DFT results

We ran HSE06 on a Si vacancy near the Si₂N₂O/Si(001) interface (d = 7.8 Å into Si from interface 1, 4 bonded Si neighbours) (remark: one site in one model) and found that its M_tot (spin) for charge state -1 is 1 Bohr magnetons, its shortest distance between Si atoms on opposite sides of the vacancy, charge state -1 is 2.69 Å and its maximum Hirshfeld spin moment on a single atom (Si), charge state -1 is 0.46 Bohr magnetons.
When a C dangling bond (backed by three C) with added H near the interface of SiO2 on diamond(111) (0.9 Å into the diamond from interface 2) is calculated with HSE06 (remark: one site in one model), the M_tot (spin) for charge state 0 is 0.00 Bohr magnetons.
When a Se vacancy with added NH near the interface of amorphous HfO2 on monolayer WSe2 (z = 1.6 Å into the WSe₂ monolayer, with z = 0 at interface 1) is calculated with HSE06+D3(BJ) (remark: one site in one model; the passivant doesn't stay bonded at the defect), the M_tot (spin) for charge state +2 is 0.00 Bohr magnetons.
We ran HSE06 on Al_Hf defect near the interface between amorphous HfO₂ and the amorphous InGaZn₄O₇ beneath it (d = 1.0 Å from interface 1 into a-HfO₂, local coordination 5 × O) (remark: one site in one model) and found that its M_tot (spin) for charge state +1 is 0.00 Bohr magnetons, its d(Al–O), shortest bond of the Al atom, q = +1 is 1.792 Å and its IAO partial charge on Al (charge state +1) is 1.17 e.
We ran HSE06 on an O vacancy with added 2 H near the interface of amorphous Al2O3 on ZnO(11-20) (0.5 Å into the amorphous Al2O3 from interface 1) (remark: one site in one model) and found that its M_tot (spin) for charge state 0 is 0.00 Bohr magnetons.
We ran rev-vdW-DF2 on r2SCAN+rVV10 geometries on a single B atom on free-standing single-layer 1H-WS₂ with a monovacancy in the upper S plane (where it lands from below) (remark: bonds of the sheet break open) and found that its net spin moment is 1 Bohr magnetons.
We ran HSE06 on a vacant O site with 2 N occupying 2 adjacent O sites, near the amorphous La₂O₃/amorphous SiO₂ interface (d_int = 1.8 Å (in a-La₂O₃, from interface #1)) (remark: one site in one model) and found that its M_tot (spin) for charge state -1 is 1 Bohr magnetons and its maximum Hirshfeld spin moment on a single atom (La), charge state -1 is 0.26 Bohr magnetons.
We ran HSE06 on a Si dangling bond (backed by two Si and one O) with added Cl near the interface of SiO2 on Si0.75Ge0.25(001) strained to Si (depth in Si₀.₇₅Ge₀.₂₅ = 0.8 Å, relative to interface 2) (remark: one site in one model) and found that its M_tot (spin) for charge state 0 is 0.00 Bohr magnetons, its d(Cl–Si), shortest bond of the Cl atom, q = 0 is 2.044 Å and its IAO partial charge on Cl (charge state 0) is -0.27 e.
When C on O's site with added H near the interface of amorphous HfO2 on amorphous InGaZnO4 (3.1 Å into the amorphous InGaZnO4 from interface 1) is calculated with HSE06 (remark: one site in one model; the passivant doesn't stay bonded at the defect; its depth differs with its charge), the M_tot (spin) for charge state +5 is 0.00 Bohr magnetons.
We ran HSE06 on O vacancy near the amorphous La₂O₃/amorphous HfO₂ interface (0.5 Å deep in the a-HfO₂ layer measured from interface 1, bonded to 2 Hf and 2 La) (remark: one site in one model) and found that its M_tot (spin) for charge state -1 is 1 Bohr magnetons, its shortest distance between Hf atoms on opposite sides of the vacancy, charge state -1 is 3.24 Å and its maximum Hirshfeld spin moment on a single atom (Hf), charge state -1 is 0.23 Bohr magnetons.
When near-interfacial O_i defect in an a-Al₂O₃/a-InGaZnO₄ stack (within amorphous Al₂O₃, 5.0 Å off interface 2, attached to 1 O in charge state q = +2, to 3 Al in charge state q = -2) is calculated with HSE06 (remark: one site in one model), the M_tot (spin) for charge state 0 is 0.00 Bohr magnetons, the minimum bond length at the O atom (O–O bond), charge state 0 is 1.437 Å and the IAO partial charge on O (charge state 0) is -0.43 e.
When an undercoordinated Si site (three C neighbors, one dangling bond) to which S has been added near the boundary between SiO₂ and the polar planes of 4H-SiC (interface 1 (SiO₂ on the silicon face, (0001), of 4H-SiC), 0.8 Å into the 4H-SiC) is calculated with HSE06 (remark: one site in one model; the passivant also bonds to other atoms; its depth differs with its charge), the M_tot (spin) for charge state +1 is 0.00 Bohr magnetons, the d(S–O), shortest bond of the S atom, q = +1 is 1.779 Å and the IAO partial charge on S (charge state +1) is 0.16 e.
When V_O near the Al₂O₃/InP(001) interface (In-terminated InP) (0.1 Å into the amorphous Al2O3 from interface 1, the upper cation-terminated (001) face of InP against Al2O3, at a site bonded to 1 Al + 2 In) is calculated with HSE06 (remark: one site in one model), the M_tot (spin) for charge state 0 is 0.00 Bohr magnetons and the shortest interatomic distance across the vacant site, Al-In, for charge state q = 0 is 2.78 Å.
We ran HSE06 on interstitial Si near the interface of SiO2 on Si(001) (model 3) (bonded to 4 Si (charge +2) or 4 Si (charge -1), 5.4 Å into Si from interface 1) (remark: one site in one model; the defect moves or rebonds away from this site) and found that its M_tot (spin) for charge state 0 is 0.00 Bohr magnetons, its minimum bond length at the Si atom (Si–Si bond), charge state 0 is 2.314 Å and its IAO partial charge on Si (charge state 0) is -0.09 e.
When an O vacancy with 2 N in place of 2 O beside it near the interface of Al2O3 on Si(001) (0.2 Å into the amorphous Al2O3 from interface 1, the upper (001) face of Si against Al2O3) is calculated with HSE06 (remark: one site in one model; its rebonding leaves an atom further out short of a bond), the M_tot (spin) for charge state +2 is 0.00 Bohr magnetons.
We ran HSE06 on Ga_Hf defect near the interface between amorphous HfO₂ and the amorphous InGa₃Zn₂O₈ beneath it (d = 1.7 Å from interface 1 into a-HfO₂, local coordination 5 × O) (remark: one site in one model) and found that its M_tot (spin) for charge state -1 is 0.00 Bohr magnetons, its d(Ga–O), shortest bond of the Ga atom, q = -1 is 1.887 Å and its IAO partial charge on Ga (charge state -1) is 1.08 e.